Simulation summary

| Compound | Space group | Method | Result |
|---|---|---|---|
| Pt₂SSe | P-6m2, #187 | r²SCAN+rVV10 | density of states within about 0.2 eV of the Fermi level 0.513 states/eV per atom |
| TaNbSb₂O₁₀ | Pm, #6 | r²SCAN | mean electron mass 0.54 m_e |
| Cd₂ZnTe₃ | Cmc2₁, #36 | PBE | mean electron mass 0.06 m_e |
| In3O4I | P4/mmm | PBE | energy of formation -1.14 eV/atom |